ordered Mg0.25Cd0.75PtIn (#215) was studied in PBEsol, where its incompressibility equals 99 GPa.
Within PBEsol, TaZrCGe (P-6m2) is found to have an incompressibility of 190 GPa.
Ga2AlP2As (#44) was studied in PET-OMAD-S (machine-learned potential), where its incompressibility equals 74 GPa.
Within PBEsol, LiHfPtIn (#216) is found to have an incompressibility of 140 GPa.
Within PBEsol, ScPb2TaO6 (#38) is found to have an incompressibility of 121 GPa.
Within PBEsol, FeNiSi2 (#123) is found to have an incompressibility of 210 GPa.
Rb2K3AuO2Te (#25) was studied in SevenNet-0 (machine-learned potential), where its incompressibility equals 21 GPa.
Within PBEsol, NaAlS2 (C2/c) is found to have an incompressibility of 24 GPa.
LiBS2 (#122) was studied in SevenNet-0+D3(BJ) (machine-learned potential), where its incompressibility equals 64 GPa.
Within PET-OMat-S (machine-learned potential), CrCu5 (#65) is found to have an incompressibility of 128 GPa.
Within LDA, RbAu3Te2 (#164) (remark: doubtful: it relaxed to a cell whose proportions differ from the given one's by over 8%) is found to have an incompressibility of 19 GPa.
SiTeS (I212121) was studied in PET-MAD-S 1.6 (machine-learned potential), where its incompressibility equals 24 GPa.